First-principles data

K6RuF12 [R-3] was studied in HSE06, where its calculated bandgap Eg for a single spin orientation equals 5.06 eV. Within r2SCAN, La4GeSi [C2/c] is found to have an occupation n_4p per Ge atom of 2.8, a barycentre of the filled part of the Ge 4p band referenced to the Fermi energy of -1.94 eV, an occupation n_3p per Si atom of 2.9 and a barycentre of the filled part of the Si 3p band referenced to the Fermi energy of -1.79 eV. Sc3As2Se [Immm] was studied in r2SCAN, where its real dielectric function ε1(633 nm) equals 8.0 and its imaginary permittivity ε″ at 633 nm equals 7.7. Co5AuS8 [F-43m] was studied in r2SCAN, where its occupation n_5d per Au atom equals 9.4, its barycentre of the filled part of the Au 5d band referenced to the Fermi energy equals -4.38 eV, its occupation n_3d per Co atom equals 7.6, its barycentre of the filled part of the Co 3d band referenced to the Fermi energy equals -1.98 eV, its occupation n_3p per S atom equals 4.5 and its barycentre of the filled part of the S 3p band referenced to the Fermi energy equals -4.10 eV. Within r2SCAN, Sm2Co7B3 [P6/mmm] is found to have a ΔEf of -0.3 eV atom⁻¹. Within r2SCAN, La3Cu2Si4 [C2/m] is found to have a ρλ figure of merit along the worst transport axis of 51.7 ×10⁻¹⁶ Ω m². Fe3GeTe2 [P63/mmc] was studied in r2SCAN+rVV10, where its imaginary part of the interband dielectric function at 3 eV equals 9.0 and its imaginary part of the interband dielectric function at 5 eV equals 7.4. Within r2SCAN, AgIn5Ga2 [Cmcm] is found to have a main component Vzz of the EFG tensor at Ag of 2.19 ×10²¹ V/m², an EFG asymmetry (Ag) of 0.61, a main component Vzz of the EFG tensor at Ga of 3.30 ×10²¹ V/m², an EFG asymmetry (Ga) of 0.91, a magnitude of e²qQ/h at the Ga site of 13.7 MHz and a highest NQR transition frequency for Ga of 7.71 MHz. K2Zn3O4 [C2/c] was studied in r2SCAN shifted to the HSE06 gap, where its RI (long-wavelength limit) equals 1.81, its ε_inf equals 3.28, its 589 nm refractive index equals 1.86, its static electronic birefringence equals 0.014, its birefringence at 589 nm equals 0.014 and its νd equals 18. Within r2SCAN+rVV10, Y5Bi2Sb2 [Cmce] is found to have a mean Bader effective charge QB of Y of 1.52 e, a mean Bader effective charge QB of Bi of -1.87 e and a mean Bader effective charge QB of Sb of -1.92 e. RhAl5 [Pmma] was studied in r2SCAN, where its NN Rh–Al separation equals 2.43 Å. Within r2SCAN, Li2V2O5F2 [Cc] is found to have a ΔEf of -2.7 eV atom⁻¹. Within r2SCAN, Y2MgAl [Fm-3m] is found to have a volume-normalized absorption cross section of a small nanosphere in water (400–700 nm) of 15 μm²/μm³ and a volume-normalized absorption cross section of a small nanosphere in water (700–1350 nm) of 3.9 μm²/μm³. TiCuZn [P4/nmm] was studied in r2SCAN, where its unscreened plasma frequency equals 5.05 eV, its r.m.s. Fermi speed equals 7.01 ×10⁵ m/s, its electrical resistivity times electron MFP equals 13.9 ×10⁻¹⁶ Ω m², its smallest principal plasma frequency equals 4.12 eV, its maximum plasma energy ħω_p equals 5.46 eV and its resistivity–mean free path product along the best axis equals 12.2 ×10⁻¹⁶ Ω m². Y8IrPd2 [C2/m] was studied in r2SCAN, where its average volume per atom equals 26 Å³ per atom. La3Pd9PtB2 [P-3m1] was studied in r2SCAN, where its density of states at the Fermi level equals 0.31 per eV per atom.